Computed values

With DFT-r2SCAN, we obtain for He in an interstitial position (Heᵢ) in titanium carbide (space group Fm3̄m) (another low site, He takes a site of C and pushes that atom out, He next to 6 Ti and 4 C, host C displaced off the lattice sites, 0.43 Å from the nearest ideal C site) a vibrational energy ħω of He in the fixed host (lowest of three modes) of 42 meV, a vibrational energy ħω of He in the fixed host (middle of three modes) of 42 meV and a vibrational energy ħω of He in the fixed host (highest of three modes) of 60 meV.